Simulation summary

Compound	Symmetry	Functional	Remark	Sr₂Nb₂O₇–Sr₂Sb₂O₇ mixing energy (Cmc21 endmembers as reference) [meV/atom]
Nb₃Sr₄SbO₁₄	Cm, #8	LDA	doubtful: it includes the strain energy of another functional's geometry	-7.387